According to RPBE//r2SCAN+rVV10, the removal of one surface atom as Al(g) on initially bare Al(110), after adsorbing 6.7 N per nm² (0.90 nm² cell) (remark: not checked against measurements; a rebuilt layer, which a real surface needn't reach; an upper bound) has an E_rem, lowest value among the sites found, any ligands sourced from the surface of 3.51 eV.

According to r2SCAN+rVV10, the removal of one surface atom as H2O(g) on hydroxylated wurtzite ZnO(0001) with 5.6 bridging OH per nm², after adsorbing 0.9 HF per nm² (1.08 nm² cell) (remark: not checked against measurements; a rebuilt layer, which a real surface needn't reach; an upper bound; the polar slab has an unscreened field) has an E_rem, lowest value among the sites found, any ligands sourced from the surface of 1.34 eV.

At the RPBE//r2SCAN+rVV10 level, the removal of one surface atom as TiCl(g) on initially bare TiN(100), after adsorbing 1.4 Cl per nm² (0.71 nm² cell) (remark: not checked against measurements; an upper bound) shows an E_rem, lowest value among the sites found, any ligands sourced from the surface of 6.90 eV.

At the r2SCAN+rVV10 level, the removal of one surface atom as AlF3(g) on initially bare AlN(10-10), after replacing 2.2 N per nm² by 3 F each (0.93 nm² cell) (remark: not checked against measurements; an upper bound) shows an E_rem, lowest value among the sites found, any ligands sourced from the surface of 7.91 eV.